First-principles data

Compound; Case; Theory; Remark; Shortest nonbonded distance from adsorbate O to surface Ti [Å]; Largest change in Ru-C bond length on adsorption [Å]
RuCpEt(CO)2 adsorbed on TiN(111), with a full layer of O in the places of the next N; adsorbed as the whole molecule, 1.08 per square nanometre; r²SCAN+rVV10; an idealized termination; 3.56; 0.012